Simulation summary

At the PBEsol level, In2GaPBi2 [I-4m2, No. 119] shows an average volume per atom of 31.3 A^3/atom. According to r2SCAN, Pb4Zn4Se7Te [P3m1] has an average volume per atom of 30.3 A^3/atom.